crystal; symmetry; system; method; remark; electron effective mass [m_e]
ordered AlAs0.5Sb0.5; P-4m2, No. 115; -; DFT (LDA); -; 0.12
ordered W0.5Mo0.5Se2; Pmmn, No. 59; (010) plane strained biaxially by -0.5%; GFN1-xTB (tight binding); doubtful; 0.74
In4TeSe2S; P3m1; -; PBE+D3(BJ); doubtful: the gap is so narrow that the bands may be inverted; 0.06
Zn4S3O; Cm, No. 8; -; DFT-PBE; -; 0.17
HfSiC2; R3m, No. 160; [1-100] axis strained by +1.5%, remaining dimensions unchanged; DFT-PBEsol; doubtful; 0.47
Sr2PbTiO6; P4mm; +3% shear strain between [110] and [001]; DFT-PBE; -; 0.34
GaBN2; Pmm2, No. 25; -; vdW-DF; -; 0.52
Ta3SbO10; Pmm2, No. 25; -; PBE+U; -; 0.59